Calculated properties

PBE run on Pt3Pd5 (Cmm2, orthorhombic), (001)-plane biaxial strain: +2% finished: density of states within about 0.2 eV of the Fermi level = 1.960 states/eV per atom
PBEsol run on LaTiAl4 (P6/mmm, hexagonal), uniaxial [11-20] strain of +1.5% finished: density of states within about 0.2 eV of the Fermi level = 0.624 states/eV per atom, energy relative to the unstrained cell = 1.903 meV/atom, uniaxial stress, positive in tension = 2.049 GPa
r²SCAN run on Th3Si2 (P4/mbm, tetragonal), lattice parameters set to Th3Ge2 values finished: density of states within about 0.2 eV of the Fermi level = 0.806 states/eV per atom
PBE run on SrCo2O3 (Cmmm, orthorhombic), +1.6% biaxial (010) strain at constant perpendicular cell length finished: density of states within about 0.2 eV of the Fermi level = 0.905 states/eV per atom, spin polarisation near the Fermi level = -71.88 %, largest spin moment on one atom = 1.545 μB, energy relative to the unstrained cell = 3.946 meV/atom, mean in-plane stress, positive in tension = 3.149 GPa
LDA run on Ta2Nb3C5 (R-3m, rhombohedral), (0001)-plane biaxial strain: -1% finished: density of states within about 0.2 eV of the Fermi level = 0.361 states/eV per atom
PBE run on NbN (P63/mmc, hexagonal), lattice parameters set to MoN values finished: density of states within about 0.2 eV of the Fermi level = 0.285 states/eV per atom, mean Fermi velocity = 4.651 10⁵ m/s
LDA run on TaWSSe3 (P3m1) finished: density of states within about 0.2 eV of the Fermi level = 0.451 states/eV per atom
revPBE run on ZrN (Fm-3m, cubic), lattice parameters set to NbN values finished: density of states within about 0.2 eV of the Fermi level = 0.298 states/eV per atom
PBE run on La2PtAlSn2 (Imm2, orthorhombic), (001)-plane biaxial strain: +1.6% finished: density of states within about 0.2 eV of the Fermi level = 0.700 states/eV per atom, energy relative to the unstrained cell = 4.392 meV/atom, mean in-plane stress, positive in tension = 1.625 GPa
PBEsol run on CeMo2CSi2 (P4/mmm, tetragonal), (110)-plane biaxial strain: +1% (remark: doubtful) finished: density of states within about 0.2 eV of the Fermi level = 0.803 states/eV per atom
r²SCAN run on rock-salt SiC (Fm-3m, cubic) finished: density of states within about 0.2 eV of the Fermi level = 0.119 states/eV per atom
LDA run on CuZn3Sn2 (Pmm2, orthorhombic) finished: density of states within about 0.2 eV of the Fermi level = 0.298 states/eV per atom